First-principles data

r2SCAN+U gives CrLiSiO$_4$ (Imma) a density of 3.91 g/cm³.
r2SCAN meta-GGA gives IrZr$_2$BaTe$_6$ (C2/m) a density of 6.15 g/cm³, an energy above competing phases of 147 meV/atom and a cohesive energy of 4.40 eV/atom.
HSE06 hybrid DFT predicts that Ti$_{11}$PdO$_{24}$ (C222) has a density of 4.14 g/cm³ and an energy above competing phases of 38 meV/atom.
r2SCAN+rVV10 predicts that La$_2$Sr$_2$O$_5$ (R$\bar{3}$m) has a density of 5.85 g/cm³, an energy above competing phases of 93 meV/atom and a cohesive energy of 6.29 eV/atom.
r2SCANh gives K$_{15}$N$_{16}$O$_{16}$ClF$_{32}$ (P1) a density of 2.24 g/cm³ and an energy above competing phases of 14 meV/atom.
r2SCAN+rVV10 predicts that Cs2GaTaSe4S (C2) has a density of 5.12 g/cm³, an energy above competing phases of 19 meV/atom and a cohesive energy of 4.18 eV/atom.
r2SCAN meta-GGA predicts that copper(I) tetrathiophosphate (Cu$_3$PS$_4$) (P$\bar{4}$3m) has a density of 4.23 g/cm³, an energy above competing phases of 40 meV/atom and a cohesive energy of 3.69 eV/atom.
r2SCAN meta-GGA gives La4MgSi4 (Pnma) a density of 4.87 g/cm³, an energy above competing phases of 17 meV/atom, a cohesive energy of 4.76 eV/atom and a states at Fermi level of 0.50 per eV per atom.
r2SCAN meta-GGA predicts that Cs2PbS3 (C2/m) has a density of 4.12 g/cm³, an energy above competing phases of 45 meV/atom and a cohesive energy of 3.11 eV/atom.
r2SCAN meta-GGA predicts that Ni2RuWRe2O11F (Amm2) has a density of 8.31 g/cm³, an energy above competing phases of 65 meV/atom, a cohesive energy of 5.62 eV/atom and a states at Fermi level of 0.16 per eV per atom.
r2SCAN meta-GGA gives Ga$_2$Fe$_3$Ag$_3$Se$_8$ (P$\bar{4}$) a density of 5.44 g/cm³, an energy above competing phases of 52 meV/atom, a cohesive energy of 3.44 eV/atom and a states at Fermi level of 0.40 per eV per atom.
r2SCAN meta-GGA gives TaMgBaN$_3$ (Cmcm) a density of 7.26 g/cm³ and a cohesive energy of 5.65 eV/atom.
r2SCAN+rVV10 gives LaSr$_3$AsSe$_3$ (I$\bar{4}$3m) a density of 4.90 g/cm³, an energy above competing phases of 33 meV/atom and a cohesive energy of 4.87 eV/atom.
r2SCAN+rVV10 gives zinc tin diphosphide (ZnSnP$_2$) (R$\bar{3}$m) a density of 4.46 g/cm³, an energy above competing phases of 143 meV/atom and a cohesive energy of 3.18 eV/atom. Experiment gives ZnSnP2 (chalcopyrite, I-42d) a density of 4.527 g/cm³ (X-ray).
r2SCAN meta-GGA gives Pd$_3$Rb$_2$Se$_4$ (Fmmm) a density of 5.41 g/cm³, an energy above competing phases of -66 meV/atom and a cohesive energy of 3.49 eV/atom.
r2SCAN+rVV10 predicts that Ta$_4$S$_9$ (Pmma) has a density of 6.49 g/cm³, an energy above competing phases of 28 meV/atom, a cohesive energy of 5.80 eV/atom and a states at Fermi level of 0.28 per eV per atom.